crystal  case  theory  remark  optical (-1 → -2) transition level above the o-HfO2 VBM [eV]  Franck-Condon relaxation energy in charge state -2 after the vertical transition from -1 [eV]  optical (-2 → -1) transition level above the o-HfO2 VBM [eV]  Franck-Condon relaxation energy in charge state -1 after the vertical transition from -2 [eV]  ΔQ between the relaxed geometries of charge states -1 and -2 [amu^½ Å]
an O vacancy near the interface of orthorhombic HfO2(100) on amorphous SiO2  1.8 Å into the orthorhombic HfO2 from interface 2, at a site bonded to 3 Hf  hybrid DFT (HSE06)  one site in one model; a metastable level; not converged with the cell's size; this method missed its lab check; includes rebonding  5.97  0.92  4.10  0.95  6.7